Simulation summary

Crystal & Symmetry & System & Functional & WF [eV] \\
\hline
Lu$_{2}$Mg$_{3}$Pb$_{3}$ intermetallic & P6$_{3}$/mcm, no. 193 & (10$\bar{1}$3) surface plane & DFT-r2SCAN & 3.71 \\